- the reaction SiH(CH3)3* → Si(CH3)3* + H* on Ni(111): rev-vdW-DF2 (remark: this method missed its lab check; the path may rise further; it probably has a faster way to split; only an estimate, as no saddle converged) energy barrier for the surface reaction from the adsorbed initial state 0.25 eV, transition-state energy referenced to the vapour-phase reactant -0.16 eV
- amorphous 1:3:6 indium-gallium-zinc oxide, Ga atom (bonded to 4 O at 1.81 to 1.87 Å), defect-free, quenched sample 8: LAK on r2SCAN geometries (remark: such values missed their lab check; a learned potential made the glass) C_Q(⁷¹Ga) 18.0 MHz
- hydroxylated (111) surface of bixbyite-type In₂O₃, bearing 3.4 bridging OH groups per square nanometre, reaction OH* + phenol → OPh* + H2O (surface group's replacement), 1.78 nm² cell: rev-vdW-DF2//r2SCAN+rVV10 (remark: not checked against measurements; no saddle was found; the barrier from the intact adsorbed state is unknown; the product isn't quite the equation's) effective energy barrier including the desorption step (largest climb from any state to any later state) 1.01 eV
- wurtzite ZnO with Sc on 8.33% of the cation sites and compensating vacancies on 4.17% of the cation sites, stress-free, one quasi-random Zn42Sc4O48 cell: PBEsol (remark: not checked against measurements) ε11^S (static, ⊥ c) 9.42, static dielectric constant along c at fixed strain 19.03
- amorphous 2:1:3 indium-gallium-zinc oxide, O atom (bonded to 2 In and 1 Zn; 3.43 Å from the defect) at an O vacancy holding two H (charge 0; as two H on metals; the missing O was bonded to 1 Ga and 3 Zn; nearest metals Zn at 1.9 Å, Zn at 2.0 Å, Zn at 2.5 Å, Ga at 3.2 Å and Zn at 3.3 Å): LAK on r2SCAN geometries (remark: such values missed their lab check; a learned potential made the glass) C_Q (e²qQ/h) of ¹⁷O -3.70 MHz
- cubic AuAl₂ intermetallic in #225, dissolved Ru, rich limits set by the pure elements or spontaneous vacancies, ignoring other compounds: r2SCAN (remark: this method missed its lab check; this route is in doubt) equilibrium Ea for Al-vacancy-assisted diffusion from the ground-state site, Au-rich 3.17 eV, equilibrium Ea for Al-vacancy-assisted diffusion from the ground-state site, Al-rich 6.07 eV
- a single Cr adatom on bare β-Si3N4(0001): rev-vdW-DF2 (remark: the same calculation in r2SCAN+rVV10 missed its lab check on metal adatoms; the adatom is metastable, as it's lower once it enters or rearranges the surface; it lies within the top layers, so is no ordinary adatom; functionals disagree on its spin; the surface is metastable, as it has a lower form) adsorption energy referenced to the isolated gas-phase atom (negative if bound) -4.100 eV
- amorphous In-Ga-O with In:Ga = 2:1, O atom (bonded to 2 In and 2 Ga at 1.91 to 2.52 Å), defect-free, quenched sample 4: LAK on r2SCAN geometries (remark: such values missed their lab check; a learned potential made the glass) C_Q (e²qQ/h) of ¹⁷O 3.93 MHz
- H₂O* → OH* + H* on Ir(111) precovered with 1.9 hfac nm⁻², 1.61 nm² cell, hfac: hexafluoroacetylacetonate: rev-vdW-DF2 (remark: this method missed its lab check on clean surfaces' barriers; the layer rearranges into a higher form than its reference, and a lower one may exist) energy barrier for the surface reaction from the adsorbed initial state 1.04 eV, activation energy of the reverse reaction from the separately adsorbed products 0.52 eV
- zinc-blende GaAs in #216, complex formed by S replacing As and an As-on-Ga antisite (S_As–As_Ga), charge +1, atom: S with 3 Ga at 2.35 to 2.36 Å, part of the defect: HSE06 ΔSCF on r2SCAN geometries (remark: such values missed their lab check, which had only other elements; one k-point can split like atoms by about 0.3 eV) S 2p core-level binding energy shift relative to substitutional S on the As site in charge state +1 -0.88 eV
- interstitial oxygen in amorphous indium gallium oxide (In:Ga = 1:1), at a site where it rests at charge 0 as a peroxide ion, with O bonded to Ga at 1.91 Å, In at 2.38 Å, and O bonded to In at 2.12 Å, In at 2.13 Å: r2SCAN (remark: a learned potential made the glass; not checked against measurements, and a related check on crystals missed; the RPA puts such levels lower in energy; one site in one model) transition level ε(2-/0) measured down from the CBM 0.60 eV
- CF₂CCHC(CF₂)OH on Al/Cu-terminated θ-CuAl₂(101): detailed balance with unit sticking on RPBE//rev-vdW-DF2 (remark: the same calculation in rev-vdW-DF2 missed its lab check on binding energies) log10(k_des/s⁻¹) at 200 °C 10.2, log10(k_des/s⁻¹) at 300 °C 11.8, log10(k_des/s⁻¹) at 400 °C 12.8